Simulation summary

compound, case, theory, remark, binding energy (positive if bound) relative to 2 separate atoms of interstitial H 8.3 Å into the Si0.75Ge0.25 (Fermi level at the VBM of Si0.75Ge0.25) [eV], binding energy (positive if bound) relative to 2 separate atoms of interstitial H 8.3 Å into the Si0.75Ge0.25 (Fermi level at mid-gap of Si0.75Ge0.25) [eV], binding energy (positive if bound) relative to 2 separate atoms of interstitial H 8.3 Å into the Si0.75Ge0.25 (Fermi level at the CBM of Si0.75Ge0.25) [eV]
a Si vacancy with added 2 H near the interface of SiO2 on Si0.75Ge0.25(001) strained to Si, 0.9 Å into the Si0.75Ge0.25 from interface 1, HSE06, one site in one model; the defect moves or rebonds away from this site; includes a wider rearrangement of the stack; not checked against measurements, 3.42, 4.33, 3.15